Formula  Symmetry  Case  Functional  Remark  Formation energy [eV]
Chevrel-phase YMo6Se8  -  point defect Mo(Se)[0] (next to 4 Mo), 30-atom cell, from the pure elements  HSE06  doubtful: it includes the strain energy of another functional's geometry  4.28
Ca3NTe  Pm-3m, cubic  point defect N(i)[0], 40-atom cell, from the pure elements  MACE-MPA-0 (machine-learned potential)  -  -0.11
InGa2As3  P-4m2  neutral Ga-on-As antisite (site 2 of 3), 24-atom cell, from the pure elements  PBEsol  -  1.67
ordered Sr0.5Ca0.5Pd2In  P-6m2, hexagonal  point defect V(In)[0], 32-atom cell, from the pure elements  PBEsol  -  2.46
Pd2CuSn  Pmmm, orthorhombic  point defect V(Cu)[0] (next to 8 Pd and 4 Sn), 32-atom cell, from the pure elements  MACE-MPA-0 (machine-learned potential)  -  0.39
ordered Mg0.25Cd0.25Zn0.5O  I-42m, tetragonal  point defect V(Mg)[0], 32-atom cell, from the pure elements  MACE-MPA-0 (machine-learned potential)  -  7.18
CaAu2GaAl  P4/nmm, tetragonal  point defect V(Al)[0], 30-atom cell, from the pure elements  PBEsol  -  1.83
Ca2CoNiN2  Pmmm, orthorhombic  point defect V(N)[0] (next to 2 Co), 24-atom cell, from the pure elements  PBEsol  -  3.89
Ca3Pd2  P4/mbm  neutral N interstitial, 30-atom cell, Pd-rich  PET-OMat-S (machine-learned potential)  -  -1.32
ordered In0.5Ga0.25Al0.25P  Pm, monoclinic  point defect V(P)[0] (site 3 of 8), 32-atom cell, from the pure elements  PBEsol+D3(BJ)  doubtful: it includes the strain energy of another functional's geometry  3.74
Hf3NbV8  Cm, monoclinic  point defect H(i)[0], 36-atom cell, from the pure elements  r²SCAN+rVV10+SOC  doubtful: it includes the strain energy of another functional's geometry  -1.02
MgZr3Ni8  Cm, monoclinic  point defect Mg(Zr)[0] (next to 1 Mg, 12 Ni and 3 Zr), 36-atom cell, from the pure elements  PET-OMat-S (machine-learned potential)  -  0.61